Computed values

In-Ga-O in the amorphous phase (In:Ga at. ratio 1:5), In atom (neighbours O at 2.11, 2.14, 2.14, 2.16, 2.17 and 2.35 Å; nearest metal Ga at 3.10 Å), defect-free, quenched sample 4
functional: LAK ΔSCF on r2SCAN geometries
remark: not checked against measurements; a learned potential made the glass
E_B(In 3d) − ⟨E_B(In 3d, defect-free film)⟩: -0.51 eV

HfO₂ (amorphous, 6.7 surface OH per nm²), F atom (bonded to Si; accepting an H bond from O) of intact adsorbed SiF2, coverage 0.84 per nm²
functional: PBEsol ΔSCF on r2SCAN+rVV10 geometries
remark: its lab check passed, but had no case like this; one small patch, and a learned potential made the glass
F 1s core-level binding energy (CLBE, from the surface's pre-adsorption vacuum level, aligned to one measured peak): 690.34 eV

wurtzite aluminium nitride, potassium substituting for aluminum, net spin 1 μB at charge -1 and 0 μB at charge -2
functional: HSE06 + one-dimensional multiphonon theory
remark: the carrier changes its orbital on the way; from an extrapolated curve; other routes probably dominate; such values missed their lab check badly, and real capture can be far faster
σ_p (direct multiphonon, 300 K, q = -2): 1.9e-18 cm²
σ_p (direct multiphonon, 150 K, q = -2): 1.3e-18 cm²
σ_p (direct multiphonon, 450 K, q = -2): 4.8e-18 cm²
C_p (300 K, direct multiphonon capture, defect charge q = -2 before capture): 1.8e-11 cm³/s
E_a of the hole-capture cross-section σ_p(T) around 300 K (initial charge state q = -2): 0.04 eV

Mg in place of one Si atom 0.3 Å below the Si-terminated C49-TiSi2(021) surface, axes a < c < b
functional: RPBE on rescaled rev-vdW-DF2 geometries
remark: the same calculation in rev-vdW-DF2 missed its lab check on pure metals; the real surface would probably be partly covered by its own adatoms
E_f(Mg_Si) with respect to solid Mg and Si: 0.20 eV
energy of the impurity at this site relative to the same kind of site 5.1 Å deep (negative means more stable here): -0.94 eV

P-for-Al substitution at the Al₃Sc(111)‖w-AlN(0001̄) (N-terminated) coincidence interface, most stable site, one solute atom per 1.16 nm², matched at 4:13 surface cells, rotated by 13.9°, AlN strained by 3.2% and 3.2%
functional: DFT-r2SCAN
remark: an idealized interface, with no sites tried inside the AlN
smallest P-Al spacing around the P solute: 2.43 Å
smallest P-Sc spacing around the P solute: 2.64 Å
V_Vor(P solute): 18.0 Å3

cubic gallium monoarsenide, pair made of a missing gallium atom and beryllium substituting for gallium, net spin 3 μB at charge -1 and 2 μB at charge -2, in a metastable form at charge -1
functional: DFT-HSE06
remark: the spin is unsure; the pair isn't bound at some charges; such values missed their lab check
free-to-bound emission linewidth at 0 K (electron capture in charge state -1): 0.13 eV
free-to-bound emission linewidth at 0 K (hole capture in charge state -2): 0.10 eV

hydroxylated (101) face of α-cristobalite SiO₂ with 4.9 OH nm⁻² present as single silanols, band of the Si-O stretch of OH bonded to Si (the higher in wavenumber of 2 such; one mode per cell) at the reacting site after the step O-SiMe3* + SiH(NMe2)3 → O-SiH(NMe2)2* + SiMe3(NMe2) (earlier: SiMe3(NMe2) binds at O-H and loses NMe2 as HNMe2), 1.6 nm² cell
functional: r2SCAN+rVV10
remark: not checked against measurements; the product may have lower forms
infrared intensity I_⊥ (per cell, field perpendicular to the surface plane): 130 km/mol

initially bare Si(111), with adatoms and rest atoms (2×2), after adsorbing 5.2 F per nm², reaction HF(g) → F(surface) + 1/2 H2(g), 1.53 nm² cell
functional: HSE06//r2SCAN+rVV10
remark: r2SCAN+rVV10 missed its lab check on metals; a rebuilt layer, which a real surface needn't reach
mean reaction energy between zero coverage and this coverage: -1.82 eV

the reaction 5 TiF4(g) + 32 SiHCl3(g) → Ti5Si3(s) + 9 SiCl4(g) + 20 SiCl3F(g) + 16 H2(g)
functional: CCSD(T) with measured sublimation enthalpies and rev-vdW-DF2's formation energy of the solid
heat of reaction at 298 K (ΔH): -7.29 eV

gaseous SiF3(OPh), name: trifluoro(phenoxy)silane
functional: binary-encounter-Bethe (BEB) theory on G0W0 levels//ωB97X-D3(BJ)
remark: not checked against measurements
total ionization cross section at an incident electron energy of 70 eV: 19.4 Å²
total ionization cross section at an incident electron energy of 100 eV: 19.6 Å²
total ionization cross section at an incident electron energy of 200 eV: 16.5 Å²
total ionization cross section at an incident electron energy of 500 eV: 10.2 Å²
total ionization cross section at an incident electron energy of 1000 eV: 6.29 Å²

diamond (carbon), ruthenium interstitial defect, in the lowest form on its migration path
functional: DFT-r2SCAN
remark: a rival form or path lies close; this method missed its lab check
Ω_rel at q = 0: 22.5 Å3

bare (0001) face of beta-Si₃N₄, C atom (bonded to 2 F and C) of intact adsorbed hexafluorobutadiene, coverage 0.67 per nm²
functional: r2SCAN ΔSCF on r2SCAN+rVV10 geometries
remark: not checked against measurements; the surface is metastable, as it has a lower form; at best metastable, as a reacted form is lower; less sure, as electrons probably drifted into a level that the hole pulls down
C 1s XPS chemical shift referenced to the C atom bonded to C and 2 F in the free C₄F₆ molecule: 0.38 eV
final-state contribution to the C 1s core-level shift relative to C bonded to 2 F and C in gas-phase C₄F₆: -1.12 eV

amorphous InGaZnO_x (In/Ga/Zn molar ratio 1/4/1), O atom (bonded to 2 In and 2 Ga; 3.91 Å from the defect) at interstitial H (charge +1; as a hydroxyl; nearest metals Ga at 2.4 Å, Ga at 2.4 Å, Ga at 2.7 Å, In at 3.1 Å and Ga at 3.1 Å)
functional: DFT-r2SCAN
remark: such values missed their lab check; a learned potential made the glass
NQCC C_Q for ¹⁷O: -2.18 MHz
EFG asymmetry parameter η: 0.31

amorphous Ga2O3, Ga atom (bonded to 4 O at 1.79 to 1.89 Å) (the higher in coupling of 2 such), defect-free, quenched sample 6
functional: HSE06 on r2SCAN geometries
remark: such values missed their lab check; a learned potential made the glass
⁷¹Ga quadrupolar coupling constant C_Q: 12.3 MHz

Ga vacancy with added 3 H near the interface of Al2O3 on As-terminated In0.5Ga0.5As(001), 5.4 Å into the In0.5Ga0.5As from interface 1, the upper As-terminated (001) face of In0.5Ga0.5As against Al2O3
functional: DFT-HSE06
remark: one site in one model; one charge is only metastable; this method missed its lab check
(+2/0) charge transition level above the VBM of In₀.₅Ga₀.₅As: -0.24 eV
(+1/0) charge transition level above the VBM of In₀.₅Ga₀.₅As: -0.58 eV

gas-phase oxidative addition of GeH₄ to Ir(acac)(CO)₂ to give IrH(GeH₃)(acac)(CO)₂, acac: acetylacetonate
functional: transition-state theory with Eckart tunneling on ωB97M-V//ωB97X-D3(BJ)
remark: this method missed its lab check on rates; may be far slower at low pressure
log₁₀ reaction probability per collision (100 °C, high-pressure limit): -13.4
log₁₀ reaction probability per collision (200 °C, high-pressure limit): -11.4
log₁₀ reaction probability per collision (300 °C, high-pressure limit): -10.1
log₁₀ reaction probability per collision (400 °C, high-pressure limit): -9.2